Computed values

crystal & system & method & remark & ω$_{soft}$ (E ∥ a) [cm^-1] & soft-mode frequency (E ∥ b) [cm^-1] & c-axis soft-mode frequency [cm^-1] & Δε$_{soft}$/ε$_{ion}$ along a & soft-mode fraction of the ionic dielectric tensor component ε$_{ion}$,bb & relative contribution of the soft mode to the lattice dielectric constant along c \\
\hline
rutile TiO2 with 2 V for Ti and 2 N for O in 8 formula units & lowest arrangement found, stress-free, space group P1, the ideal rutile cell's axes a ≤ b & PBEsol & the same calculation in r2SCAN+rVV10 missed its lab check; the cell is polar, so this may be a frozen ferroelectric's response; undoped rutile TiO2 comes out much too soft & 197 & 77 & 77 & 0.40 & 0.11 & 0.11 \\
rutile-phase TiO$_2$ doped substitutionally with 1 Al in place of Ti and interstitially with 1 Li per 8 formula units & minimum-energy configuration among those examined, no residual stress, sp. gr. P1, rutile parent-cell axes (a ≤ b) & r²SCAN+rVV10 & this method missed its lab check; the cell is polar, so this may be a frozen ferroelectric's response; undoped rutile TiO2 comes out much too soft & 184 & 103 & 136 & 0.15 & 0.24 & 0.14 \\
r-TiO$_2$ (rutile phase) & film orientation: (001), imposed fraction of misfit to WO$_2$: 50%, space group: I-4, axes: ideal rutile with a ≤ b & r²SCAN+rVV10 & this method missed its lab check; r2SCAN+rVV10 missed a lab check of how strain shifts anatase's soft mode; undoped rutile TiO2 comes out much too soft & 115 & 115 & 151 & 0.54 & 0.54 & 0.90 \\
rutile TiO$_2$ supercell of 16 formula units with 1 Ti replaced by Mg and another 1 Mg added interstitially & most stable of the configurations tested, unstressed, monoclinic Cm, axes as in ideal rutile with a ≤ b & LDA & the same calculation in r2SCAN+rVV10 missed its lab check; the rutile cell can't hold a distortion that may lower it; undoped rutile TiO2 comes out much too soft & 136 & 87 & 223 & 0.22 & 0.12 & 0.30 \\
8-formula-unit anatase TiO$_2$ supercell with 1 S substituted for O & stress-free, space group Cm, the ideal anatase cell's axes a ≤ b & LDA & the same calculation in r2SCAN+rVV10 missed its lab check; functionals give different space groups; the cell is polar, so this may be a frozen ferroelectric's response & 257 & 44 & 329 & 0.25 & 0.74 & 0.41 \\
periodic stack of TiO$_2$ and SiO$_2$ (001) layers sharing one rutile lattice & 2 and 2 cation planes in turn, stress-free, space group P21, the ideal rutile cell's axes a ≤ b & PBEsol & the same calculation in r2SCAN+rVV10 missed its lab check; functionals disagree on whether it's polar; the cell is polar, so this may be a frozen ferroelectric's response; undoped rutile TiO2 comes out much too soft & 48 & 53 & 377 & 0.97 & 0.96 & 0.80 \\
anatase TiO$_2$ with 1 Ti replaced by Be plus 1 Be interstitial per 8 f.u. & space group P1, fully optimized lattice, most stable atomic arrangement found, axes referred to ideal anatase with a ≤ b & r²SCAN+rVV10 & this method missed its lab check; the cell is polar, so this may be a frozen ferroelectric's response & 153 & 233 & 267 & 0.23 & 0.21 & 0.13 \\
rutile-phase TiO$_2$ containing 1 Al and 1 Ta in place of Ti atoms per 8 formula units & (101) film strained to lattice-match SnO$_2$, minimum-energy configuration among those sampled, P1 space group, ideal rutile coordinate system & PBEsol & the same calculation in r2SCAN+rVV10 missed its lab check; for one orientation of the dopants; the cell is polar, so this may be a frozen ferroelectric's response; r2SCAN+rVV10 missed a lab check of how strain shifts anatase's soft mode; undoped rutile TiO2 comes out much too soft & 49 & 49 & 166 & 0.35 & 0.38 & 0.31 \\
(001)-stacked superlattice of perovskite-structured SrTiO$_3$ and SrZrO$_3$ & 1 and 1 cation planes in turn, stress-free, space group Pc, pseudocubic axes a ≤ b & r²SCAN+rVV10 & this method missed its lab check; the cell is polar, so this may be a frozen ferroelectric's response; omits the quantum motion that keeps real SrTiO3 non-polar & 219 & 219 & 165 & 0.20 & 0.20 & 0.13 \\
perovskite SrHfO3 & (001) film at -2% biaxial strain, space group P21/m, pseudocubic axes a ≤ b & r²SCAN+rVV10 & this method missed its lab check; r2SCAN+rVV10 missed a lab check of how strain shifts anatase's soft mode & 141 & 132 & 90 & 0.17 & 0.21 & 0.13 \\
layered Ruddlesden-Popper perovskite Sr$_5$Ti$_4$O$_{13}$ & (001) film at +3% biaxial strain, space group Cmc21, the ideal Ruddlesden-Popper cell's axes a ≤ b & PBEsol & the same calculation in r2SCAN+rVV10 missed its lab check; the cell is polar, so this may be a frozen ferroelectric's response; r2SCAN+rVV10 missed a lab check of how strain shifts anatase's soft mode & 144 & 144 & 163 & 0.17 & 0.17 & 0.15 \\
r-TiO$_2$ (rutile phase) & (100) film clamped to the lattice of RuO2, space group Pnn2, the ideal rutile cell's axes & r²SCAN+rVV10 & this method missed its lab check; the cell is polar, so this may be a frozen ferroelectric's response; r2SCAN+rVV10 missed a lab check of how strain shifts anatase's soft mode; undoped rutile TiO2 comes out much too soft & 158 & 166 & 212 & 0.94 & 0.93 & 0.98 \\
periodic stack of TiO$_2$ and GeO$_2$ (100) layers sharing one rutile lattice & 1 and 1 cation planes in turn, stress-free, space group Cmmm, the ideal rutile cell's axes & PBEsol & the same calculation in r2SCAN+rVV10 missed its lab check; undoped rutile TiO2 comes out much too soft & 234 & 234 & 96 & 0.53 & 0.53 & 0.86 \\
layered Ruddlesden-Popper perovskite Ba$_3$Zr$_2$O$_7$ & (001) film at -2% biaxial strain, space group Ccce, the ideal Ruddlesden-Popper cell's axes a ≤ b & r²SCAN+rVV10 & this method missed its lab check; r2SCAN+rVV10 missed a lab check of how strain shifts anatase's soft mode & 128 & 128 & 152 & 0.20 & 0.20 & 0.38 \\
Ruddlesden-Popper Sr2TiO4 with 1 Pb for Sr in 4 formula units & stress-free, space group Cm, the ideal Ruddlesden-Popper cell's axes a ≤ b & r²SCAN+rVV10 & this method missed its lab check; the cell is polar, so this may be a frozen ferroelectric's response & 142 & 139 & 211 & 0.49 & 0.34 & 0.21 \\
BaSnO$_3$ crystallized in a perovskite lattice & (001) film at 0% biaxial strain, space group Pm-3m, pseudocubic axes a ≤ b & r²SCAN+rVV10 & this method missed its lab check; r2SCAN+rVV10 missed a lab check of how strain shifts anatase's soft mode & 135 & 135 & 135 & 0.33 & 0.33 & 0.33 \\